[r2SCAN] Cl substituting for Ir at the Σ5 (310)[001] symmetric tilt grain boundary in CsCl-type IrAl, most stable site, one solute atom per 0.85 nm²: shortest Cl-Ir distance from the solute = 2.32 Å, shortest Cl-Al distance from the solute = 2.34 Å, Bader charge of the Cl solute = -0.82 e, Voronoi volume of the Cl solute = 16.3 Å³
[r2SCAN] interfacial Cl in the Ir(111)/N-TiN(111) coincidence interface (N-terminated TiN), solute at its lowest-energy site, one per 1.02 nm², with TiN strained 0.8% and 0.8% to fit a 16:13 surface-cell match at 13.9° rotation (remark: an idealized interface, with no sites tried inside the TiN): shortest Cl-Ir distance from the solute = 2.23 Å, shortest Cl-N distance from the solute = 2.26 Å, Bader charge of the Cl solute = -0.34 e, Voronoi volume of the Cl solute = 20.8 Å³
[r2SCAN] Cl at the Σ11 (113)[1-10] symmetric tilt grain boundary of fcc Ir, solute at its minimum-energy site, area per solute 0.86 nm²: shortest Cl-Ir distance from the solute = 2.27 Å, Bader charge of the Cl solute = -0.33 e, Voronoi volume of the Cl solute = 15.7 Å³